orthorhombic CoVB<sub>2</sub> (Pnma); r2SCAN; signed spin polarisation of the current (majority +, minority −): 0.0 %; lowest plasma frequency ω<sub>p</sub> along any direction: 1.77 eV; ω<sub>p</sub> (maximum over directions): 2.33 eV; resistivity–mean free path product: 19.1 10⁻¹⁶ Ω m²; resistivity times electron mean free path along the axis where the product is smallest: 15.8 10⁻¹⁶ Ω m²; resistivity times electron mean free path along the axis where the product is largest: 27.0 10⁻¹⁶ Ω m²
cubic TiB<sub>12</sub> (Fm-3m); r2SCAN; signed spin polarisation of the current (majority +, minority −): 0.0 %; lowest plasma frequency ω<sub>p</sub> along any direction: 5.70 eV; ω<sub>p</sub> (maximum over directions): 5.70 eV; resistivity–mean free path product: 13.0 10⁻¹⁶ Ω m²; resistivity times electron mean free path along the axis where the product is smallest: 13.0 10⁻¹⁶ Ω m²; resistivity times electron mean free path along the axis where the product is largest: 13.0 10⁻¹⁶ Ω m²